monoclinic Ta3Ge5Si (001) (space group C2, no. 5), 6.7 Å thick layer by r²SCAN -> work function 4.33 eV
Li3Ga2 (space group R-3m), (10-11) surface, 10.9 Å film by LDA -> work function 3.18 eV
orthorhombic WTi (100) (space group Cmmm, no. 65), 7.9 Å thick layer by r²SCAN -> work function 3.76 eV
tetragonal Pd2YSb2 (100) (space group P4/nmm, no. 129), 6.7 Å thick layer by GGA-PBE -> work function 3.90 eV
tetragonal AgZr2 (001) (space group I4/mmm, no. 139), 6.0 Å thick layer by r²SCAN -> work function 3.66 eV
monoclinic Al5Cu4Ag (010) (space group Cm, no. 8), 4.1 Å thick layer by r²SCAN -> work function 4.60 eV
orthorhombic PdHfSi (001) (space group Pnma, no. 62), 11.3 Å thick layer by GGA-PBEsol -> work function 3.96 eV
orthorhombic NbScSi2 (100) (space group Pmn21, no. 31), 5.5 Å thick layer by MS2 -> work function 3.84 eV
NbWTe2S2, sheet by GGA-PBE -> work function 4.90 eV
orthorhombic CdAu2NaGe2 (100) (space group Imm2, no. 44), 6.4 Å thick layer by GGA-PBE -> work function 3.93 eV
orthorhombic NiPtSi2 (100) (space group Pmn21, no. 31), 3.5 Å thick layer by GGA-PBEsol -> work function 4.97 eV
VScSi4, thin (110)-oriented layer, thickness ≈ 8 Å, indices referred to the ordered cell by GGA-PBEsol -> work function 3.90 eV
ScBiSb2Te6, Pb substituting for Sb (site 1 of 2) in a sheet, 1 in 4 by HSE (remark: doubtful) -> work function 5.34 eV
orthorhombic Ni2GeSi (010) (space group Pmn21, no. 31), 10.7 Å thick layer by GGA-PBE -> work function 4.64 eV
hexagonal Hf3Sb2S3 (10-11) (space group P-62m, no. 189), 10.0 Å thick layer by GGA-PBEsol -> work function 5.10 eV
hexagonal NbSi2 (0001), 11.0 Å thick layer by LDA -> work function 4.32 eV [observed: NbSi2 (P6222): work function 4.19 eV (298 K)]
orthorhombic VTi2C3 (001) (space group Immm, no. 71), 13.5 Å thick layer by LDA -> work function 3.50 eV
trigonal TiWN2 (10-10) (space group P-3m1, no. 164), 9.9 Å thick layer by GGA-PBE -> work function 3.78 eV
hexagonal TaC (11-20) (space group P63mc, no. 186), 6.9 Å thick layer by GGA-PBE -> work function 4.32 eV [observed: TaC (Fm-3m): work function 3.93 eV (298 K)]
cubic MnGe (001) (space group P213, no. 198), 4.7 Å thick layer by GGA-PBEsol -> work function 4.44 eV
TiSi2-type TiGe2 (100), 6.2 Å thick layer by LDA -> work function 4.28 eV
orthorhombic CoFe3 (010) (space group Cmmm, no. 65), 6.0 Å thick layer by GGA-PBE -> work function 4.83 eV
Ca2N, thin (11-20)-oriented layer, film thickness ~9 Å by GGA-PBE -> work function 2.35 eV
orthorhombic NbTaP2 (010) (space group Pmm2, no. 25), 14.9 Å thick layer by GGA-PBEsol -> work function 4.77 eV
HfSe2, Se-site Br (Br_{Se}) in a sheet, doped with 4.17% bromine by GGA-PBE -> work function 4.92 eV
ZrN, (10-10) film, about 8 Å thick by GGA-PBEsol -> work function 3.43 eV
orthorhombic MoW2 (010) (space group Cmmm, no. 65), 9.5 Å thick layer by GGA-PBE -> work function 4.03 eV
orthorhombic MoGe2 (001) (space group Pnma, no. 62), 4.3 Å thick layer by GGA-PBE -> work function 4.14 eV
B20 CoSi (001) (space group P213, no. 198), 8.8 Å thick layer by WC -> work function 4.47 eV [observed: CoSi (P213): work function 4.87 eV (polycrystal)]
rhombohedral Hg2PBr (space group R3m, no. 160), 2D sheet, N = 2 layers by PBE+D3(BJ) (remark: doubtful) -> work function 5.23 eV
orthorhombic PtTiSi (001) (space group Pnma, no. 62), 11.0 Å thick layer by GGA-PBEsol -> work function 4.33 eV
alpha-PdBi2 (001), 16.8 Å thick layer by r²SCAN -> work function 4.20 eV